{"compound": "Sn_Al at the Σ5 (310)[001] STGB of CsCl-type IrAl", "system": "Γ = 1/0.85 atoms/nm²", "method": "RPBE", "remark": "not checked against measurements", "solute binding energy at the most stable site relative to a substitutional site in bulk IrAl, negative if bound [eV]": -1.82}